B4FeMn3 (Pm) / PBEsol+DMFT / highest long-lived on-site d-electron moment in the paramagnetic (PM) phase 1.162 Bohr magnetons / maximum instantaneous local moment of a d shell 2.185 Bohr magnetons
Ag5Au7 (C2/m) / DFT-LDA (remark: doubtful: it includes the strain energy of another functional's geometry) / E_form -0.02 eV/atom
Cd5Se5TeZn (P3) / DD-PBE0 / calculated widest DOS gap near the Fermi level EF 1.556 eV / calculated energy of the lowest unoccupied state relative to the highest occupied state 1.556 eV
silver indium ditelluride (I-42d), Pt_{Ag}, substituted fraction x = 1/8 / rev-vdW-DF2 (remark: doubtful: it includes the strain energy of another functional's geometry) / ΔE_sub 1.07 eV